DFT results

formula & symmetry & case & method & remark & result & expt. \\
\hline
Ga$_{2}$InAsSb$_{2}$ & P3m1 & - & PBEsol & - & density 5.552 g/cm³; mean distance to the nearest neighbour 2.618 Å; lattice constant a 4.316 Å; lattice constant c 10.62 Å; mean distance from the In site to its 4 nearest neighbours 2.707 Å & - \\
ZrSiO4 & Pmmm & at 5 GPa & r2SCAN & - & lattice constant a 2.965 Å; lattice constant b 6.405 Å; lattice constant c 6.538 Å; density 4.903 g/cm³; mean distance to the nearest neighbour 1.882 Å; mean distance from the Zr site to its 6 nearest neighbours 2.024 Å & ZrSiO4 (zircon, I41/amd) at ambient pressure: density = 4.7 g/cm³ (298 K) \\
AuYO2 & P4mm & - & r2SCAN & doubtful: it includes the strain energy of another functional's geometry & energy of formation -1.66 eV per atom & - \\
AgAu$_{3}$Cu$_{2}$Sn$_{2}$ & Pm & - & PET-MAD-S 1.6 (machine-learned potential) & without LO-TO splitting & top optical phonon 199 cm⁻¹ & - \\
AgTaP2 & R-3m & at 5 GPa & PBEsol & doubtful: the k-mesh, or the interpolation on it, may be too coarse & density of states within about 0.2 eV of the Fermi level 0.344 states/eV per atom & - \\
YScInN$_{3}$ & Cmmm & - & PET-OMAD-S (machine-learned potential) & - & energy of formation -1.20 eV per atom & - \\
Ga$_{4}$Te$_{2}$SeS & Cm & - & PBE+D3(BJ) & - & calculated smallest direct gap 0.536 eV & - \\
PdCoSi$_{4}$ & P4/mmm & +0.75% (001) biaxial strain & LDA & - & calculated band gap 0.00 eV & - \\
Ba$_{2}$TiSnO$_{6}$ & P4/mmm & uniaxially strained by +4.5% along [110], zero transverse strain & r2SCAN & - & energy relative to the unstrained cell 23.62 meV/atom; uniaxial stress, positive in tension 12.42 GPa & - \\
Sr$_{2}$AgInO$_{4}$ & P4/mmm & - & r2SCAN & - & calculated band gap 1.53 eV & - \\
NbTaAl$_{6}$ & Cmmm & - & r2SCAN & - & energy of formation -0.43 eV per atom & - \\
TaNb3N4 & P-6m2 & -0.8% uniaxial strain along [11-20] & PBE & - & volume 10.7 Å³ per atom & - \\
D022 VNi$_{3}$ & I4/mmm & at 6 GPa & PBEsol & - & lattice constant a 3.459 Å; lattice constant c 7.064 Å; density 8.922 g/cm³; mean distance to the nearest neighbour 2.446 Å & VNi3 (TiAl3 type (DO22), I4/mmm) at ambient pressure: a = 3.55 Å \\
CaMg$_{2}$Bi$_{2}$ & P$\bar{3}$m1 & +1% (0001) biaxial strain & WC & - & lowest optical phonon at the zone centre (negative if imaginary) 55.93 cm⁻¹ & - \\
KZn2Ga2 & P4/nmm & - & PBE & - & volume 22.2 Å³ per atom & - \\
KMgScN2 & P-4m2 & +1.6% uniaxial strain along [001] & PET-OMAD-S+D3(BJ) (machine-learned potential) & without LO-TO splitting & top optical phonon 526 cm⁻¹ & - \\